1. Nb2Cr2CN2 (space group Imm2): DFT-r2SCAN V/N 11 Å³/atom
2. MgIn2CdCl6 (space group R3): DFT-PBEsol V/N 25 Å³/atom
3. Ti2VMo2 (space group R-3m), at 4 GPa: DFT-r2SCAN V/N 15 Å³/atom
4. C3H12AlN (space group R3m): HSE06+D3(BJ) V/N 9 Å³/atom